DFT results

CoSi2 in Fm-3m, #225, migration of the Mn interstitial; RPBE on r2SCAN geometries (remark: not checked against measurements); migration energy for three-dimensional diffusion: 2.69 eV; highest saddle-point energy along the Mn diffusion path relative to bulk Mn: 2.08 eV